Task: estimate the r2SCAN+U result for monoclinic Ca₂MnTiO₆ (P2₁/c) (remark: without scattering by spins).
Answer: κ_ph,a (300 K, r2SCAN+U BTE) 6.91 W m⁻¹ K⁻¹, κ_lat,b (300 K, BTE, r²SCAN+U) 6.77 W m⁻¹ K⁻¹, κ_L along c at 300 K (r2SCAN+U, phonon BTE) 7.22 W m⁻¹ K⁻¹, maximum directional κ_L at 300 K from the r2SCAN+U phonon Boltzmann transport equation 7.52 W m⁻¹ K⁻¹ and directionally averaged isotopically pure lattice thermal conductivity κ_lat at 300 K from the Boltzmann transport equation with r²SCAN+U 7.09 W m⁻¹ K⁻¹

Task: estimate the r2SCAN+rVV10 result for chalcopyrite CdSnAs₂.
Answer: elastic shear modulus 25 GPa and modulus of elasticity in tension 66 GPa
In the lab, CdSnAs2 (I-42d) shows a Young's modulus of 75.3 GPa.

Task: estimate the r2SCAN+rVV10 result for Na2PdO2 (Immm).
Answer: κ_ph,a (300 K, r2SCAN BTE) 48.09 W m⁻¹ K⁻¹, κ_ph(300 K) parallel to b from the Peierls–Boltzmann equation at the r²SCAN level 12.70 W m⁻¹ K⁻¹, lattice contribution to the c-axis thermal conductivity at 300 K from Boltzmann transport theory at the r2SCAN level 8.98 W m⁻¹ K⁻¹, thermal-conductivity-weighted median phonon mean free path at 300 K from r2SCAN BTE calculations 49.4 nm, isotopically pure average lattice thermal conductivity at 300 K (r2SCAN, BTE) 23.83 W m⁻¹ K⁻¹ and relative weight of four-phonon processes in the scattering of heat-conducting phonons at 300 K (r2SCAN Boltzmann transport) 12.3 %

Task: estimate the phonons at Γ and the response to a field (r2SCAN+rVV10) result for rhombohedral Mg₃In₂Se₆ (R3̄m) (temperature: 900, bands: hse06, carriers: electrons, doping: 19).
Answer: ε_s (AMSET input) 12.8 and polar phonon effective energy ħω_eff 28 meV

Q: What does r2SCAN+rVV10 give for rhombohedral BiSbTeSe₂ (R3m)?
A: The elastic shear modulus is 21 GPa and the modulus of elasticity in tension is 51 GPa.

Q: What does AMSET without the carriers' screening of phonons (r2SCAN's bands fitted to HSE06's, with spin-orbit coupling) give for KLuZnTe3 (Cmcm)?
A: The fraction of hole scattering due to polar phonons in the pure crystal at 600 K is 98 %, the best-to-worst-axis S²σ ratio at 600 K from AMSET, at the hole concentration that maximises the best-axis S²σ is 8.4, the maximum p-type power factor along the best axis at 600 K from AMSET is 8.5 μW/(cm K²), the electrical conductivity σ computed with AMSET for 10¹⁹ cm⁻³ hole doping at 600 K is 20 S/cm and the AMSET-calculated mobility at 600 K for a hole concentration of 10¹⁹ cm⁻³ is 12 cm²/Vs.

Q: What does Meep, on r2SCAN with the gap of HSE06 give for orthorhombic CaLa₂O₄ (Cmce)?
A: The WGP ER (λ = 193 nm) is 19.9 dB and the wire-grid transmittance T at λ = 193 nm is 18 %.

Task: estimate the Boltzmann equation in the hybrid HSE06, with V's mass set to 24.3 result for Mg4VO5 (C2/m) (temperature: 300, mass of: V, mass: 24.3) (remark: without scattering by spins).
Answer: HSE06 Boltzmann-transport mean phonon thermal conductivity at 300 K with mass substitution on one element 32.47 W m⁻¹ K⁻¹, κ_L along the highest-κ_L direction with one element's mass modified (BTE, HSE06, 300 K) 37.33 W m⁻¹ K⁻¹, smallest principal value of the HSE06 BTE lattice thermal conductivity tensor at 300 K with the mass of one element artificially altered 26.90 W m⁻¹ K⁻¹, phonon thermal conductivity anisotropy (highest/lowest direction) at 300 K from the Boltzmann equation in HSE06, with mass substitution on one element 1.39, mean lattice thermal conductivity κ_l at 300 K from HSE06 Boltzmann transport, with all elements monoisotopic and one assigned a different mass 35.05 W m⁻¹ K⁻¹ and a-axis lattice thermal conductivity at 300 K (BTE, HSE06, atomic mass of one element modified) 32.41 W m⁻¹ K⁻¹

Q: What does rev-vdW-DF2 give for ilmenite CdSnO₃ (R3̄)?
A: The calculated energy gap is 1.0 eV.
Experimentally, it has a band gap of 3.07 eV (ilmenite).

Q: What does r2SCAN+rVV10 give for rhombohedral BiScSe₂ (R3̄m)?
A: The calculated energy gap is 0.0 eV.

Q: What does Meep, on r2SCAN give for tetragonal Ba₂BiO₄ (I4/mmm)?
A: The contrast for dense lines and spaces on the mask is 100 % and the mask-induced best-focus difference between two pitches is 11.0 nm.

Task: estimate the a photodiode's simulation (drift-diffusion, with HSE06's gap and AMSET on r2SCAN's bands) result for SnB4O7 (Pmn21) (remark: for evenly absorbed light, since the calculation absorbs none).
Answer: PD bandwidth 3.04 GHz and saturation photocurrent density 3090.9 A/cm²

Task: estimate the AMSET without the carriers' screening of phonons (r2SCAN's bands fitted to HSE06's, with spin-orbit coupling) result for rhombohedral HgZnS₂ (R3m).
Answer: POP share of the total electron scattering rate at 900 K (pure crystal) 96 %, AMSET n-type PF_best/PF_worst at 900 K and the optimal doping for the best axis 1.2, n-type PF_max at 900 K (AMSET, best axis) 4.2 μW/(cm K²), electrical conductivity at an electron concentration of 10¹⁹ cm⁻³ and 900 K (AMSET) 81 S/cm and electron mobility at n = 10¹⁹ cm⁻³ and 900 K (AMSET) 51 cm²/Vs

Q: What does phonons alone in r2SCAN, at 300 K give for tetragonal Cd₃AlO₄ (I4̄2m)?
A: The electron MFP at 300 K (r²SCAN, incl. SOC correction if any) is 7.5 nm and the ρ_ph(300 K) is 40.65 uOhm cm.

Q: What does DFT (r2SCAN) give for hexagonal TlSc₄S₃ (P6₃/mmc)?
A: The ρ_calc is 5.14 g cm⁻³, the ΔE vs. competing phases is 3 meV/atom, the E_coh is 5.08 eV/atom and the electronic density of states at the Fermi level N(E_F) is 0.52 per eV per atom.

Q: What does hybrid DFT (HSE06) give for monoclinic Ba₂Cu₂O₃ (C2/m)?
A: The V/N is 21 A^3/atom.